Compound & Case & Functional & Remark & Ta 4f7/2 BE (vs. E$_F$, one-point calibration to experiment) [eV] & Ta 4f7/2 chemical shift referenced to the substrate's own Ta 4f7/2 line [eV] \\
\hline
bare Ta(110) & surface Ta atom (bonded to 10 Ta, and to O and 2 C of the adsorbate; 0.1 Å above the adsorbate-free surface's top heavy atom) beside intact adsorbed acetylacetone (enol), coverage 0.81 per nm² & PBEsol ΔSCF on r2SCAN+rVV10 geometries & its lab check passed, but had no case like this & 22.30 & 0.73 \\